Computed values

alpha-quartz O2Si, N_O, charge -1, atom: O with 2 Si at 1.59 to 1.66 Å, 2.8 Å from the defect by r2SCAN ΔSCF (remark: such values missed their lab check) => O 1s core-level binding energy shift from the defect-free crystal -1.51 eV, initial-state contribution to the O 1s core-level shift relative to the perfect crystal -1.40 eV, final-state relaxation contribution to the O 1s BE shift from the perfect-lattice value -0.11 eV
a-In–Ga–Zn–O with cation ratio In:Ga:Zn = 10:1:1, O atom (neighbours In at 2.04 Å (which has 5 O), In at 2.08 Å (5 O), In at 2.22 Å (5 O); 2.71 Å from the defect) at interstitial H (charge -1; as H on metal; nearest metals In at 1.8 Å, In at 1.8 Å, In at 3.2 Å, In at 3.3 Å and In at 3.5 Å) by HSE06 ΔSCF on r2SCAN geometries (remark: not checked against measurements; a learned potential made the glass; usually not the lowest form at this charge; includes a lasting rearrangement of the glass; without the cell's charged background, about 0.2 eV higher per unit of positive charge) => ΔBE(O 1s) relative to the O mean in the defect-free film -0.18 eV
monoclinic HfO2 in P21/c, C on O's site next to Mg on Hf's site, charge +2, on the O site with 3 Hf at 2.04 to 2.14 Å, atom: O with 1 C at 1.31 Å, 1 Mg at 2.23 Å and 2 Hf at 2.42 to 2.63 Å, 1.3 Å from the defect by r2SCAN ΔSCF (remark: such values missed their lab check) => O 1s binding energy shift with respect to the corresponding site in the pristine bulk 2.85 eV, O 1s core-level binding energy shift relative to the average over O sites in the perfect crystal 2.60 eV, O 1s initial-state CLS vs. the equivalent site in defect-free bulk 2.54 eV, final-state contribution to the O 1s core-level shift relative to the same site in the perfect crystal 0.31 eV
a-InGaZnO4 (low density, 5.24 g/cc), O atom (neighbours Zn at 1.90 Å (which has 3 O), Ga at 1.96 Å (5 O), In at 2.23 Å (5 O), In at 2.49 Å (5 O); 3.26 Å from the defect) at an O vacancy (charge +2; the missing O was bonded to 1 Ga and 2 Zn; nearest metals Zn at 2.1 Å, Zn at 3.1 Å, Zn at 3.3 Å, Zn at 3.4 Å and In at 3.4 Å) by r2SCAN ΔSCF (remark: not checked against measurements; a learned potential made the glass; includes a lasting rearrangement of the glass; without the cell's charged background, about 0.2 eV higher per unit of positive charge) => ΔBE(O 1s) relative to the O mean in the defect-free film 0.38 eV